DFT results

According to PBE0-D3(BJ)/SMD//B3LYP-D4, HF attack on Si(OH)3-CH2SiH3 (a cluster representing SiC or SiCO) in water leading to Si–C cleavage (extra explicit H2O: 2, etchant: 1 mol/L, mechanism: dissociative) (remark: this method missed its lab check; the change with temperature is unreliable) has a log10 of the per-bond transition state theory rate in s⁻¹ at 80 °C in 1 M etchant of -11.2.
According to r2SCAN+rVV10, a surface Si atom (bonded to 3 Co and 2 Si, and to Cl and Hf of the adsorbate; 0.1 Å below the adsorbate-free surface's top heavy atom; one of 2 alike) beside reacted HfCl4 (split into Cl3Hf (on Co and Si) and Cl (on Co and Si)) on bare CoSi2(111) slab whose topmost trilayer is Si–Co–Si (coverage 0.91 × 10¹⁴ cm⁻²) (remark: other products may be lower) has a min. Si-Co bond distance of 2.23 Å, a Si-Co bond length (max) of 2.27 Å, a length of the shortest silicon–silicon bond of 2.53 Å, a maximum Si–Si bond length of 2.55 Å, a substrate–adsorbate bond distance d(Si–Cl) of 2.34 Å and a substrate–adsorbate bond distance d(Si–Hf) of 2.80 Å.
At the PBEsol level, a 6-atom Ir cluster on α-cristobalite SiO2(101) with 4.9 NH2 per nm² (lowest form found, unreacted with the surface) (remark: the same calculation in r2SCAN+rVV10 missed its lab check; may include a change of the surface itself; the program warned about an electronic state; the surface is metastable, as it has a lower form) shows an average adatom–adatom binding energy per atom of the cluster, isolated-adatom reference (positive = attractive) of 1.45 eV, an energy per atom relative to the bulk metal of 3.12 eV and a cluster binding energy per atom with respect to atoms in vacuum (> 0 if bound) of 5.25 eV.
According to B2GP-PLYP-D3(BJ)//ωB97X-D3(BJ), electron-impact cracking of SnH3(NH2) gas to SnH3⁺ + NH2 + 2e⁻ (remark: not checked against measurements) has a thermodynamic threshold energy at 0 K of 10.67 eV.
At the HSE06 level, a Cu_i center in dysprosia (space group No. 206) (each chemical potential set to the energy per atom of the pure element) (remark: a lower state may be missing; the guest's 4f shell is frozen; not checked against measurements) shows a defect formation enthalpy with the Fermi energy at midgap of 2.11 eV, a stable charge state q at midgap EF of 1 e, an E_form at the VBM (q = +3) of -2.09 eV, an E_form at the VBM (q = +2) of -1.89 eV, an E_form at the VBM (q = +1) of -0.63 eV and an E_form at the VBM (q = -1) of 8.92 eV.
At the LAK on r2SCAN geometries level, an O atom (bonded to 1 Ga and 3 Zn; 2.48 Å from the defect) at an O vacancy holding two H (charge 0; as two H on metals; the missing O was bonded to 3 In and 1 Ga; nearest metals Ga at 1.7 Å, In at 2.1 Å, In at 2.3 Å, In at 2.6 Å and Zn at 3.4 Å) in InGaZnO4 in the amorphous state (remark: such values missed their lab check; a learned potential made the glass) shows a C_Q(¹⁷O) of -3.58 MHz.
At the scalar-relativistic LDA level, the oxygen–xenon neutral-atom pair in isolation (lowest electronic state found, relative to the separated-atom limit) (remark: not checked against measurements) shows an interaction energy at a separation of 1.1 Å of 40.99 eV, an interaction energy at a separation of 1.2 Å of 23.23 eV, an interaction energy at a separation of 1.3 Å of 12.53 eV, an interaction energy at a separation of 1.4 Å of 6.195 eV, an interaction energy at a separation of 1.5 Å of 2.541 eV and an interaction energy at a separation of 1.6 Å of 0.521 eV.
According to r2SCAN+rVV10, one Sb atom on a free-standing graphene membrane with a H-terminated nanopore made by removing one six-membered ring, with 6 rim atoms bearing one H each (adatom at its binding site) (remark: this method missed its lab check) has a vertical distance from the sheet midplane of 2.81 Å.
According to r2SCAN, an O atom (neighbours Ga at 1.96 Å (which has 5 O), In at 2.07 Å (5 O), In at 2.12 Å (6 O); 3.97 Å from the defect) at an O vacancy (charge 0; the missing O was bonded to 2 Ga and 1 Zn; nearest metals Zn at 1.6 Å, Ga at 1.6 Å, Ga at 1.6 Å, Ga at 3.1 Å and Ga at 3.3 Å) in amorphous InGaZnO_x (In/Ga/Zn molar ratio 1/2/1) (remark: such values missed their lab check; a learned potential made the glass) has a C_Q(¹⁷O) of 5.37 MHz and an asymmetry ηQ of the quadrupole coupling tensor of 0.73.
According to r2SCAN-D4//ωB97X-D3(BJ), gaseous BH3(OMe2) (name: (dimethyl ether)trihydridoboron) (remark: not checked against measurements) has a vertical ionization potential of 10.07 eV and an adiabatic ionization energy of 8.71 eV.
At the B2GP-PLYP-D3(BJ)//ωB97X-D3(BJ) level, the gas-phase dissociative electron attachment e⁻ + InCl2(OMe) → InCl(OMe)⁻ + Cl (remark: not checked against measurements) shows a thermodynamic threshold energy at 0 K of 0.65 eV.
At the HSE06 level, C on Al's site next to N on O's site in alpha-Al2O3 (space group R-3c) (charge +1, spin 1/2, about C1 symmetry, nucleus: C with 2 O at 1.31 Å and 1 N at 1.33 Å, part of the defect, 1.33 Å from the atom with the most spin) (remark: this charge is never the stable one) shows an isotropic ¹³C hyperfine coupling constant of -26.1 MHz, a ¹³C anisotropic hyperfine parameter b (A∥ = a + 2b) of 2.16 MHz, a net unpaired spin inside the atomic Voronoi polyhedron of 0.010 electrons, a net s-electron spin within the atom's projector augmented-wave sphere of -0.004 electrons and a Np↑ − Np↓ in the atom's PAW sphere of -0.005 electrons.
According to r2SCAN, interstitial Fe in 4H-SiC (space group P63mc) has a distance between Fe and its nearest neighbor Si in the +2 charge state of 2.10 Å, a distance between Fe and its nearest neighbor C in the 0 charge state of 1.85 Å, a distance between Fe and its nearest neighbor C in the -1 charge state of 1.94 Å and a distance between Fe and its nearest neighbor C in the -2 charge state of 2.02 Å.
According to r2SCAN+rVV10//rev-vdW-DF2, the reaction cyclo[CCH2CH2CHCHCH2CH2CH]* → cyclo[CCH2CH2CHCCH2CH2CH]* + H* on Ir(111) (remark: not checked against measurements) has a reaction energy E_rxn, non-interacting separate adsorbates of -0.57 eV.
At the PBEsol on rescaled r2SCAN geometries level, a free-standing 0.61 nm diameter [110] nanowire of Al3Ti (space group I4/mmm) (D022 structure, 10 atoms per repeat, as Al7Ti3, 300 K, current along the wire) (remark: not checked against measurements) shows a ballistic conductance Gb of 2.99 G₀, a ballistic conductance per unit cross-sectional area of 0.803 ×10¹⁵ S/m², a specific ballistic conductance (G/A) divided by its bulk value of 1.64, a conductivity ratio σ/σ_bulk assuming equal, constant relaxation times of 0.954 and a percentage of ballistic conductance carried by majority-spin electrons of 57 %.
At the rev-vdW-DF2 level, the reaction Ru(chd)(CO)* → Ru(CO)* + chd* on Ru(10-11) (chd: 1,3-cyclohexadiene) (remark: this method missed its lab check; close to its periodic image, so may depend on the cell's size; the barrier may be too low, as DFT didn't follow the whole path; DFT didn't follow the whole path) shows an ETS − EIS, with the adsorbed reactant as initial state of 1.35 eV.
According to transition-state theory on rev-vdW-DF2//r2SCAN+rVV10, the reaction O-H* + HfCl4 → O-HfCl3* + HCl at a full inhibitor layer of acetylacetone (enol) (bound by Hacac + OH* → C5H7O2* + H2O; 3.3 per nm²) on amorphous HfO2 film surface with an areal OH density of 6.7/nm² (10 Pa gas pressure, 1.19 nm² cell) (remark: not checked against measurements; from a constrained structure, not a true saddle; one patch of a glass that a learned potential made; the top may be a constrained point on the way into the layer; with estimated vibrations) has a base-10 logarithm of the unimolecular rate constant from the adsorbed state in s⁻¹ at 250 °C of 3.6.
At the HISS level, an O vacancy with added 2 H near the interface of amorphous Al2O3 on amorphous InGaZnO4 (1.4 Å into the amorphous Al2O3 from interface 2) (remark: one site in one model; a nearby site is lower; a lower state of another sort isn't counted; a lower structure may be missing; not checked against measurements) shows a binding energy of 2 H relative to free atoms (positive = bound), in charge state +2 before and after of 5.69 eV and a total detachment energy of 2 H to free atoms, Fermi level at the conduction band edge of amorphous InGaZnO4 of 5.69 eV.
At the RPBE//r2SCAN+rVV10 level, the reaction C5H13O2Si* + H2O → C5H14O3Si + H* at a full inhibitor layer of trimethoxy(propyl)silane (bound by Si(nPr)(OMe)3 → SiC5H13O2* + CH2O* + ½ H2; 2.0 per nm²) on bare W(110) (1.48 nm² cell) (remark: r2SCAN+rVV10 missed its lab check on layers' densities and losses; a lower path may exist; other bonds change too; the reference surface relaxed to a lower form) shows a surface reaction barrier starting from the adsorbed state of 1.45 eV and a transition-state energy relative to the separated reactants of 1.68 eV.
According to PBEsol (partly with r2SCAN force constants) + T-matrix and Boltzmann transport, a Zn_Al center in cubic aluminium phosphide (N_defect = 1e20 cm^-3, charge state -1, free-carrier scattering omitted) (remark: the same calculation in r2SCAN missed its lab check on dopants that give free carriers; the defect's scattering is probably a little low) has a decrease in the lattice contribution to the thermal conductivity at 300 K of 42 % and an added lattice thermal resistivity Δ(1/κL) at 300 K of 8.6 m K/kW.
According to ωB97M(2) with measured sublimation enthalpies and rev-vdW-DF2's formation energy of the solid, the overall reaction W(C6H6)2(g) + 2 SiH3N(CH3)2(g) = WSi2(s) + 2 CH3NCH2(g) + 6 C2H2(g) + 4 H2(g) (remark: the same calculation in ωB97M-V missed its lab check) has a ΔH(298 K) of reaction of 12.67 eV.
According to r2SCAN+rVV10//rev-vdW-DF2, the reaction of adsorbed cyclo[C(CHCH)CCHCHCHCH] with adsorbed O to adsorbed cyclo[C(CHCH)CCCHCHCH] and OH on Mo(321) (remark: not checked against measurements) has a reaction energy E_rxn, non-interacting separate adsorbates of -0.20 eV.
According to HSE06, Rh on Si's site in β-Si3N4 (space group P63/m) (in its lowest form at each charge) (remark: the supercell may bias an open shell's anisotropy; a doubtful electronic state; it may have changed its form; not checked against measurements) has a CTL (+1/0) referenced to the valence band edge, -2% in-plane biaxial strain on (001) of 1.050 eV.
According to transition-state theory on r2SCAN+rVV10, the reaction [C4H9S]* + Zr(NMe2)4 → NMe2* + [C4H9S]Zr(NMe2)3 (Zr(NMe2)4 = tetrakis(dimethylamido)zirconium) at a full inhibitor layer of butanethiol (bound by BuSH → C4H9S* + ½ H2; 6.1 per nm²), less one molecule per cell, on bare copper(111) (10 Pa gas pressure, 1.48 nm² cell) (remark: not checked against measurements; a higher saddle may lie on the way; a surface atom is drawn up, over an unknown barrier; an inhibitor lifts off the surface, over an unknown barrier; from a constrained structure, not a true saddle; the true top may be higher; with estimated vibrations) has a log10 of the frequency factor for reaction of the adsorbed molecule in s⁻¹ at 250 °C of 10.7 and a base-10 logarithm of the unimolecular rate constant from the adsorbed state in s⁻¹ at 250 °C of -18.1.